Calculated properties

Calculations on an O vacancy with added N near the interface of amorphous HfO2 on amorphous In2O3 (2.4 Å into the amorphous In2O3 from interface 1) with r2SCAN (remark: one site in one model; one charge is only metastable; the glass itself may hold the carrier; includes a wider rearrangement of the stack; the same calculation in HSE06 missed its lab check) yield a (+4/+3) charge transition level above the VBM of amorphous In₂O₃ of 1.43 eV, a (+2/+1) charge transition level above the VBM of amorphous In₂O₃ of 1.36 eV, a (+2/-1) charge transition level above the VBM of amorphous In₂O₃ of 1.27 eV, a (+1/0) charge transition level above the VBM of amorphous In₂O₃ of 1.23 eV and a (0/-1) charge transition level above the VBM of amorphous In₂O₃ of 1.20 eV.